{"formula": "Cs2PbSnI6", "sg": "P4/m", "case": "-3% biaxial strain in the (001) plane", "xc": "PET-OMAD-S (machine-learned potential)", "volume [Å³/atom]": 43.8}
{"formula": "Ga5N2As3", "sg": "C2", "case": "(100)-plane biaxial strain: -1%", "xc": "PET-OMat-S (machine-learned potential)", "volume [Å³/atom]": 17.8}
{"formula": "Ba2SrTi3O9", "sg": "Cm", "case": "(001)-plane biaxial strain: +1.5%", "xc": "SevenNet-l3i5 (machine-learned potential)", "volume [Å³/atom]": 13.4}
{"formula": "MgCdZn2O4", "sg": "Amm2", "case": "-1.2% biaxial strain in the (001) plane", "xc": "MACE-MPA-0+D3(BJ) (machine-learned potential)", "volume [Å³/atom]": 13.6}
{"formula": "La2FeAlO6", "sg": "P4/mmm", "xc": "DFT (PBE)", "volume [Å³/atom]": 11.2}
{"formula": "Rb4Fe3HgF12", "sg": "R-3m", "xc": "PBE+U", "volume [Å³/atom]": 17.6}
{"formula": "GaSnB2", "sg": "R-3m", "case": "at a pressure of 7.5 GPa", "xc": "r2SCAN meta-GGA", "volume [Å³/atom]": 12.7}
{"formula": "Dy2MnNi2Si5", "sg": "Ibam", "xc": "DFT (PBE)", "volume [Å³/atom]": 15.1}
{"formula": "MgZnO2", "sg": "R3m", "xc": "revPBE", "volume [Å³/atom]": 12.6}
{"formula": "WMo2Si6", "sg": "C222", "case": "(010)-plane biaxial strain: -0.5%", "xc": "PET-OMat-S (machine-learned potential)", "volume [Å³/atom]": 13.5}
{"formula": "Fe2GaN3", "sg": "Imm2", "case": "(100)-plane biaxial strain: +2.4%", "xc": "DFT (PBEsol)", "volume [Å³/atom]": 10.3}
{"formula": "PdPtTe2", "sg": "C2/m", "xc": "PBE+D3(BJ)", "volume [Å³/atom]": 22.2}